formula	case	method	remark	electronic contribution to the reaction energy [eV]	free energy change of the reaction at 200 °C, 1 bar of each gas [eV]	free energy change of the reaction at 300 °C, 1 bar of each gas [eV]	free energy change of the reaction at 400 °C, 1 bar of each gas [eV]
the reaction Cu(acac)2(g) + O3(g) → Cu(s) + Hacac(g) + CH3C(O)CHO(g) + CH2CO(g) + O2(g)	Hacac: acetylacetone (enol), acac: acetylacetonate	r2SCAN+rVV10//rev-vdW-DF2	this method missed its lab check, putting depositions too far uphill	-1.45	-3.30	-3.65	-4.00
reaction Ti(CH3)2Cp2(g) + 2 SiHCl3(g) + 6 H2(g) → TiSi2(s) + 6 C2H4(g) + 6 HCl(g)	-	optB88-vdW//rev-vdW-DF2	this method missed its lab check, putting depositions too far uphill	5.92	3.57	2.99	2.43
the reaction Ni(EtCp)2(g) + 7/4 HCHO(g) → Ni(s) + 9/4 cyclo[C(CHCH3)CHCHCHCH](g) + 7/4 H2O(g)	-	r2SCAN+rVV10//rev-vdW-DF2	this method missed its lab check, putting depositions too far uphill	-0.17	-1.09	-1.27	-1.46
reaction 1/2 [CoCl2]2(g) + 5 SiH3Cl(g) → CoSi2(s) + 1/2 SiCl4(g) + 5/2 SiCl2(g) + 15/2 H2(g)	-	optB88-vdW//rev-vdW-DF2	this method missed its lab check, putting depositions too far uphill	-0.33	-3.15	-3.66	-4.18
reaction Ir(C2H4)2(acac)(g) + 7 O3(g) → Ir(s) + 9 CO(g) + 15/2 H2(g) + 7 O2(g)	acac: acetylacetonate	optB88-vdW//rev-vdW-DF2	this method missed its lab check, putting depositions too far uphill	-12.80	-25.17	-27.37	-29.56